Q: What does r2SCAN give for an O atom (bonded to 2 In and 2 Ga; 3.32 Å from the defect) at an O vacancy holding one H (charge -1; as H on metal; the missing O was bonded to 1 In and 2 Ga; nearest metals Ga at 1.6 Å, In at 1.7 Å, Ga at 2.2 Å, Ga at 3.3 Å and In at 3.4 Å) in amorphous In-Ga oxide (In:Ga = 1:5) (remark: such values missed their lab check; a learned potential made the glass; metals trap two of the electrons, and in HSE06 such forms are almost never as stable as charge +1; includes a lasting rearrangement of the glass)?
A: The C_Q (e²qQ/h) of ¹⁷O is 2.48 MHz and the quadrupolar asymmetry parameter η_Q is 0.30.

Q: What does r2SCAN give for an O atom (bonded to 3 In and 1 Zn at 2.05 to 2.27 Å) in amorphous In-Ga-Zn oxide (In:Ga:Zn = 1:1:4) (defect-free, quenched sample 6) (remark: such values missed their lab check; a learned potential made the glass)?
A: The C_Q (e²qQ/h) of ¹⁷O is 1.93 MHz and the quadrupolar asymmetry parameter η_Q is 0.84.

Task: estimate the HSE06 on r2SCAN geometries result for an O atom (bonded to 3 In and 1 Zn at 2.08 to 2.24 Å) in indium zinc oxide (amorphous, 2 In per 1 Zn) (non-defective cell, melt-quench realization 4) (remark: such values missed their lab check; a learned potential made the glass).
Answer: C_Q (e²qQ/h) of ¹⁷O -3.47 MHz

Task: estimate the r2SCAN result for an O atom (bonded to 1 In and 3 Ga at 1.89 to 2.43 Å) in amorphous In-Ga oxide (In:Ga = 1:1) (defect-free, quenched sample 5) (remark: such values missed their lab check; a learned potential made the glass).
Answer: C_Q (e²qQ/h) of ¹⁷O -2.59 MHz and quadrupolar asymmetry parameter η_Q 0.20

Q: What does r2SCAN give for an O atom (bonded to 3 In and 1 Ga at 2.09 to 2.29 Å) in amorphous In-Ga oxide (In:Ga = 2:1) (defect-free, quenched sample 4) (remark: such values missed their lab check; a learned potential made the glass)?
A: The C_Q (e²qQ/h) of ¹⁷O is 2.81 MHz and the quadrupolar asymmetry parameter η_Q is 0.81.

Q: What does r2SCAN give for an O atom (bonded to 2 In and 2 Zn; 3.13 Å from the defect) at an O vacancy holding one H (charge +1; as H on metal; the missing O was bonded to 4 In; nearest metals In at 2.0 Å, In at 2.4 Å, In at 2.4 Å, In at 2.9 Å and In at 3.4 Å) in indium zinc oxide (amorphous, 5 In per 1 Zn) (remark: such values missed their lab check; a learned potential made the glass)?
A: The C_Q (e²qQ/h) of ¹⁷O is -2.12 MHz and the quadrupolar asymmetry parameter η_Q is 0.43.

Task: estimate the r2SCAN result for an O atom (bonded to 2 Ga and 1 Zn at 1.83 to 1.94 Å) in In-Ga-Zn oxide (amorphous, 1:3:6 metal atomic ratio) (non-defective cell, melt-quench realization 7) (remark: such values missed their lab check; a learned potential made the glass).
Answer: C_Q (e²qQ/h) of ¹⁷O 5.67 MHz and quadrupolar asymmetry parameter η_Q 0.30

Task: estimate the r2SCAN result for an O atom (bonded to 3 Ga; 2.83 Å from the defect) at an O vacancy holding two H (charge +2; as one H on metal and a hydroxyl; the missing O was bonded to 2 Ga and 1 Zn; nearest metals Ga at 1.7 Å, Zn at 2.0 Å, Ga at 2.5 Å, Zn at 2.9 Å and Ga at 3.1 Å) in gallium zinc oxide (amorphous, 2 Ga per 1 Zn) (remark: such values missed their lab check; a learned potential made the glass; includes a lasting rearrangement of the glass).
Answer: C_Q (e²qQ/h) of ¹⁷O 5.18 MHz and quadrupolar asymmetry parameter η_Q 0.23